Silicon on the hafnium site complexed with carbon on the oxygen site in monoclinic hafnium oxide (at the O site with 4 Hf neighbors (average distance 2.20 Å), spin moment 0 μB in the +2 charge state and 1 μB in the +1 charge state, with the +2 charge state in a metastable structure) was studied in DFT-HSE06 (remark: it has rearranged away from the named sites; one charge is never the lowest (negative U); such energies were too low in their lab check), where its classical (Franck-Condon) emission energy for radiative electron capture at charge +2 equals 2.07 eV and its vertical photoionization energy for electron emission from charge state +1 equals 4.58 eV.
A silicon interstitial complexed with antimony on a lattice site in silicon-I (magnetic moment 0 μB in charge state +1 and 1 μB in charge state 0, metastable configuration in charge states +1 and 0) was studied in DD-r2SCAN, where its (1+/0) defect level above the top of the valence band equals 0.84 eV and its (1+/0) defect level below the bottom of the conduction band equals 0.30 eV.
monoclinic Hf₀.₂₅Zr₀.₇₅O₂, space group P21/c, doped with gadolinium (12.5% of cation sites) and containing 3.12% compensating oxygen vacancies (zero pressure, one Zr₂₁Hf₇Gd₄O₆₂ SQS) was studied in HSE06 on r2SCAN+rVV10 geometries (remark: not checked against measurements; the polar phase is strongly distorted; a more distorted form of the stress-free polar phase is lower; 4f levels left out), where its highest occupied level relative to that of the polar Pca2_1 phase, aligned at the anions equals -0.12 eV and its E_CBM − E_CBM(polar Pca21 phase), aligned at the anions equals -0.16 eV.
Sn on Ga's site next to a vacancy of Ga in wurtzite GaN in P63mc (charge 0, spin 1, about Cs symmetry, nucleus: Ga with 4 N at 1.92 to 1.96 Å, 1.92 Å from the atom with the most spin, mean of 2 alike) was studied in DFT-HSE06 (remark: the isotropic part lacks core polarization), where its gallium-69 hyperfine parameter along the principal axis of weakest coupling equals -50.9 MHz, its intermediate-magnitude principal value of the ⁶⁹Ga hyperfine tensor equals -52.2 MHz and its gallium-69 hyperfine parameter along the principal axis of strongest coupling equals -52.4 MHz.
Within DFT-HSE06, tantalum at an interstitial site in orthorhombic perovskite lead zirconate in Pbam, no. 55 (remark: this charge state isn't settled) is found to have a closest tantalum–oxygen distance, charge state +5 of 1.90 Å, a closest tantalum–oxygen distance, charge state +3 of 1.90 Å, a closest tantalum–oxygen distance, charge state -1 of 1.93 Å and a closest tantalum–oxygen distance, charge state -2 of 2.01 Å.
Within DD-PBE0 on HSE06 geometries, Be on C's site next to Si on C's site in C in Fd-3m (charge -1, spin 1/2, about C3v symmetry, nucleus: C with 4 C at 1.52 to 1.55 Å, 2.66 Å from the atom with the most spin, mean of 3 alike) is found to have a ¹³C Fermi contact term a of 9.62 MHz, an anisotropic ¹³C HFC A_aniso (A∥ = A_iso + 2A_aniso) of 1.77 MHz and a Voronoi atomic spin population ρ of 0.013 electrons.
Within CCSD(T)//ωB97X-D3(BJ), gaseous Sb(NMe2)3 (name: tris(dimethylamido)antimony) (remark: not checked against measurements) is found to have a vertical IP of 7.54 eV and an adiabatic ionization energy (AIE) of 7.18 eV.
CH₃CHI* → CH₂CHI* + H* on Cu(111) was studied in r2SCAN+rVV10//rev-vdW-DF2 (remark: the same calculation in rev-vdW-DF2 missed its lab check; only an estimate, as no saddle converged; further bonds break past the saddle), where its activation barrier relative to the adsorbed reactant equals 1.36 eV.
Within DFT (LDA), α-PbO2-type TiO2 with 2 In for Ti and 1 O vacancy in 16 formula units (lowest arrangement found, stress-free) (remark: the same calculation in r2SCAN+rVV10 missed its lab check; the rutile cell can't hold a distortion that may lower it; these methods wrongly put other TiO2 phases below rutile; the α-PbO2-type cell's phonons weren't tested) is found to have a relative energy (rutile = 0) of -7.2 meV per formula unit.
N₂O* → N₂* + O* on EtCp-precovered Mo(110) (2.3 EtCp/nm²) (slab cell with a surface area of 1.75 nm²) was studied in rev-vdW-DF2 (remark: not checked against measurements; an adsorbed state may be short-lived; it may split as it lands), where its surface reaction energy ΔE, each adsorbate in its own cell equals -2.74 eV.
lithium tantalate (LiTaO₃) in R3c, no. 161 (LiNbO₃-type, equibiaxial tensile strain in the (0001) plane, relaxed along the plane normal) was studied in DFT-r2SCAN (remark: the structure may change to another form before the highest stress; past the first instability in r2SCAN), where its mean in-plane true stress σ_∥ (biaxial ε = 23%) equals 26.8 GPa, its mean in-plane true stress σ_∥ (biaxial ε = 23.5%) equals 26.7 GPa and its mean in-plane true stress σ_∥ (biaxial ε = 24%) equals 23.6 GPa.
a single Fe adatom at a close-packed step of Ir(100) was studied in DFT-PBEsol (remark: the same calculation in r2SCAN+rVV10 missed its lab check on barriers), where its terrace hopping barrier, upper terrace equals 1.031 eV, its step-edge diffusion barrier (hopping along the step's foot) equals 0.860 eV, its E_a for step descent by hopping (initial state at the upper step edge) equals 1.341 eV, its additional step-edge barrier for hopping down, taken as descent saddle energy minus terrace saddle energy equals 0.382 eV, its descent saddle-point energy for the exchange mechanism, relative to the upper-edge adsorption site equals 1.669 eV and its Ehrlich-Schwoebel (ES) barrier, exchange mechanism, as descent saddle minus terrace saddle equals 0.710 eV.
a (001) SrTiO₃/CaTiO₃ perovskite SL (stacking 3/1, all stresses relaxed, Pmc2₁ structure, pc axes, a no longer than b) was studied in r2SCAN+rVV10 (remark: this method missed its lab check; the cell is polar, so this may be a frozen ferroelectric's response; omits the quantum motion that keeps real SrTiO3 non-polar), where its ω_soft (E ∥ a) equals 63 cm⁻¹, its polar soft-mode frequency ω_SM along b equals 63 cm⁻¹, its soft-mode frequency (E ∥ c) equals 59 cm⁻¹, its Δε_soft/ε_ion along a equals 0.12, its Δε_soft/ε_ion along b equals 0.12 and its fraction of the c-axis ionic permittivity due to the soft mode equals 0.27.
An ordered monolayer of the phosphonic acid C6H2F5O3P (R-PO(OH)2 → RPO3H* + ½ H2, R = pentafluorophenyl) on bare RuAl(110) surface was studied in rev-vdW-DF2 (remark: not checked against measurements; r2SCAN+rVV10's magnetism here may be an artefact; a small difference, which magnifies errors), where its reaction energy ΔE_r per molecule inserted into the monolayer (from 2.66 to 3.19 molecules/nm², negative if downhill) equals -3.2 eV and its reaction energy ΔE_r per molecule inserted into the monolayer (from 3.19 to 3.99 molecules/nm², negative if downhill) equals -2.5 eV.
Within B3LYP-D4/C-PCM, the first transition state in the aqueous cleavage of the Si-O bond of SiF3-OTi(OH)3 (a cluster model of a silicate of Ti) by water (helped by H3PO4) (3 further explicit waters, etchant at 1 mol/L, associative path; at this point: Si-O forms) is found to have a Si–O(leaving group) distance of 1.592 Å, an imaginary-mode frequency ν_i (magnitude) of 174 cm⁻¹, a Si-O distance (forming bond) of 2.218 Å and an angle θ between the incipient bond and the bond to the leaving group (LG) of 87 degrees.
Within harmonic transition-state theory on RPBE//rev-vdW-DF2, the reaction N2* → 2 N* on Rh(211) precovered with 9.4 NH per nm² (1.07 nm² cell) (remark: the barrier may be too high, as the path starts above the reactants' lowest state; the layer rearranges into a higher form than its reference, and a lower one may exist) is found to have a common logarithm of the reaction probability per surface collision from the gas phase at 300 °C, layer blocking not included of -34.5.